{"compound": "WMo2O9", "space_group": "#65", "method": "PET-MAD-S 1.6 (machine-learned potential)", "remark": "doubtful: the cell and its end members may not have kept one structure", "mixing enthalpy with respect to P6/mmm WO3 and P6/mmm MoO3 [meV per atom]": 5.011}